Simulation summary

1. thermal ALD of Rh on Rh(111) from Rh(cod)Cp, then HI, then H2, doses: 10 Pa for 2 s then 100 Pa for 10 s then 100 Pa for 10 s, with 5 s purges, cod: 1,5-cyclooctadiene: a mean-field microkinetic model on rev-vdW-DF2 (worse than guessing on published processes) (remark: this model missed its lab check; the model has no sink for the precursor's carbon, so any that stays limits growth; no growth of Rh, with solid C favoured; that may be false, as this functional puts deposition too far uphill) net growth per cycle (GPC) of Rh at 200 °C 0.097 atoms/nm²